Simulation summary

Formula; Symmetry; System; Method; Remark; Result
CH3O adlayer on the Ru(10-11) surface; -; 0.93 nm² cell; rev-vdW-DF2; the surface itself rearranges; "surface work function at 13.0 adsorbates/nm² 3.77 eV; layer-averaged Bader charge of the adsorbates at a surface density of 13.0 nm⁻² -0.46 e"
cubic CoSi2; Fm-3m; freestanding [100]-oriented nanowire, 0.42 nm in diameter,, 6 atoms per repeat, as Co2Si4; DFT (r2SCAN); "this method missed its lab check on elements' work functions; magnetic here, unlike the bulk, perhaps spuriously"; work function 4.45 eV
NH2 adlayer on the Pt(111) surface; -; 1.29 nm² cell; rev-vdW-DF2; -; "surface work function at 11.7 adsorbates/nm² 3.89 eV; layer-averaged Bader charge of the adsorbates at a surface density of 11.7 nm⁻² -0.23 e"
an adlayer of CN on Mo(111); -; 1.2 nm² cell; rev-vdW-DF2; the surface itself rearranges; "surface work function at 11.6 adsorbates/nm² 7.89 eV; layer-averaged Bader charge of the adsorbates at a surface density of 11.6 nm⁻² -1.07 e; surface work function at 15.0 adsorbates/nm² 7.76 eV; layer-averaged Bader charge of the adsorbates at a surface density of 15.0 nm⁻² -0.99 e"
pseudomorphic Cu overlayer on Co(0001); -; 2 monolayers; r2SCAN+rVV10; -; "work function 5.00 eV; shortest distance between the first layer and substrate Co atoms 2.53 Å; first-layer Bader charge per atom -0.01 e; absolute value of the Hirshfeld-projected spin moment per atom, top layer 0.01 μ_B; d-band center (εd) of the topmost layer relative to EF -2.66 eV"
tetragonal CuAl2; I4/mcm; free-standing (110) slab, 0.99 nm thick,, 9 atomic layers, both faces Al-terminated and cut 1.35 Å above the next Al layer, with 4.9 O atoms/nm² adsorbed in an ordered layer on the top face; PBEsol on rescaled r2SCAN geometries; this method missed its lab check on elements' work functions; average work function of the top and bottom surfaces 4.91 eV
one yttrium atom on an unsupported 1H-NbS2 monolayer with a pair of sulfur vacancies stacked directly above one another in the two faces; -; where it lands, in a periodic sheet of 46 atoms; rev-vdW-DF2; -; adatom-side work function 5.10 eV
adlayer of chd on Al-terminated RuAl(100); -; 1.61 nm² cell, chd: 1,3-cyclohexadiene; rev-vdW-DF2; -; "surface work function at 2.5 adsorbates/nm² 3.63 eV; layer-averaged Bader charge of the adsorbates at a surface density of 2.5 nm⁻² -1.54 e"